Simulation summary

When a hydrogen dopant on an oxygen site in amorphous Ga$_{40}$O$_{60}$ (avg. over sites) is calculated with HSE (remark: this method missed its lab check; a learned potential made the glass), the E$_{vert}$(0→+1) referenced to the valence band maximum is 2.33 eV, the vertical charge transition level below the CBM, charge 0 to +1 is 1.43 eV, the E$_{vert}$(-1→0) referenced to the valence band maximum is 1.58 eV and the vertical charge transition level below the CBM, charge -1 to 0 is 2.18 eV.
We ran r2SCAN+rVV10 on amorphous ZrO$_2$-Ta$_2$O$_5$-GeO$_2$ (molar ratio 67.8:13:19.2) (remark: a learned potential made the glass) and found that its Cahill-Pohl minimum thermal conductivity at 300 K is 0.96 W/m-K, its κ$_{min}$ (Cahill-Pohl, high-T limit) is 1.1 W/m-K, its P-wave velocity V$_P$ is 5.15 km s⁻¹ and its transverse sound velocity is 2.75 km s⁻¹.
When amorphous La$_2$O$_3$-Al$_2$O$_3$-ZrO$_2$-Sc$_2$O$_3$ (molar ratio 42.2:19.8:27.6:10.3) is calculated with r2SCAN+rVV10 (remark: a learned potential made the glass), the high-frequency dielectric constant ε$_∞$ is 4.08 and the ε$_{static}$ is 22.5.
When amorphous Zn53Sn34W13 oxide is calculated with r²SCAN (remark: a learned potential made the glass), the static k value is 13.844.
When amorphous HfO$_2$-Al$_2$O$_3$-ZrO$_2$ (molar ratio 71.7:15.6:12.7) is calculated with r2SCAN+rVV10 (remark: a learned potential made the glass; this method failed its lab check; its conductivities tend to be low), the κ$_{AF}$ at 300 K is 0.874 W/m-K and the thermal diffusivity α at 300 K is 0.338 mm²/s.
When a chlorine dopant on an oxygen site in amorphous Al$_{42.86}$N$_{14.29}$O$_{42.86}$ (mean of the individual site values, E$_F$ at the valence band top, Δμ = 0 relative to the Cl$_2$ and O$_2$ molecules) is calculated with HSE (remark: this method failed its lab check in oxides; a learned potential made the glass), the defect formation enthalpy in charge state +1 is 1.65 eV.
When amorphous (Si$_3$N$_4$)$_{0.625}$(AlN)$_{0.375}$ is calculated with r2SCAN+rVV10 (remark: a learned potential made the glass; this method failed its lab check; its conductivities tend to be low), the κ$_{AF}$ at 300 K is 1.49 W/m-K and the thermal diffusivity α at 300 K is 0.708 mm²/s.
When amorphous Al$_2$O$_3$-Ta$_2$O$_5$-HfO$_2$ (molar ratio 40.5:24.8:34.7) is calculated with r2SCAN+rVV10 (remark: a learned potential made the glass), the volumetric mass density is 6.369 g/cm^3, the elastic modulus is 129.653 GPa, the mean cationic coordination number ⟨CN⟩ is 5.215, the bond length (mean) is 1.931 Å and the formation energy per atom is -3.247 eV/atom.